Q: What does mBJ give for C (space group Fd-3m) (+1.5% shear deformation between [110] and [001])?
A: The theoretical smallest valence-to-conduction band gap at the same k-point is 6.394 eV.
Measurements on unstrained C (diamond, Fd-3m) find a smallest direct gap of 7.3 eV (Γ25'v to Γ15c).